formula	system	theory	remark	result
bare TiN(100)	reaction MoCl5 → MoCl4* + Cl* at a full inhibitor layer of diethyl disulfide (bound by Et2S2 → 2 C2H5S*; 2.8 per nm²), 1.78 nm² cell	optB88-vdW//r²SCAN+rVV10	not checked against measurements; other bonds change too	energy of the adsorbed products relative to the separated reactants -1.73 eV
dried amorphous SiO2, with strained, exposed Si and 1.4 free OH per nm²	reaction Hf(MeCp)2Me(OMe) → Hf(MeCp)2(OMe)* + Me* (opening one of the surface's Si-O bonds; Hf(MeCp)2Me(OMe) = methoxo(methyl)bis(methylcyclopentadienyl)hafnium), 1.45 nm² cell	rev-vdW-DF2//r²SCAN+rVV10	not checked against measurements; one patch of a glass that a learned potential made; the slab has a lower form	ΔE, separated reactants → adsorbed products, annealed surface -3.22 eV